When RbNaLi₂Se₄ [P6̄m2, #187] ((3+3) SL) is calculated with PET-OMAD-S+D3(BJ) (machine-learned potential), the formation energy per atom is -0.74 eV per atom.

We ran DFT-PBEsol on In3As2Sb [P3m1] and found that its formation energy per atom is -0.13 eV per atom.

We ran DFT-PBE on Ti2TaNbSi2Ge2 [Pmm2] (2 + 2 superlattice) and found that its formation energy per atom is -0.34 eV per atom.

We ran DFT-PBE on Zr₄H₇O [P4̄3m, #215] and found that its formation energy per atom is -0.89 eV per atom.

We ran DFT (r2SCAN) on Pb₂SiGeC₄ [P3m1, #156] ((1+1) SL) (remark: doubtful: it includes the strain energy of another functional's geometry) and found that its formation energy per atom is 0.88 eV per atom.

When Hf₃ZrSi₂N₂ [Pm, #6] is calculated with PET-MAD-S 1.6 (machine-learned potential), the formation energy per atom is -1.19 eV per atom.

When CsSnICl2 [P4/mmm] is calculated with RPBE (remark: doubtful: it includes the strain energy of another functional's geometry), the formation energy per atom is -1.52 eV per atom.

We ran RPBE+D3 on a two-dimensional (2D) nanosheet of BiSbSTe₂ and found that its formation energy per atom is -0.21 eV per atom.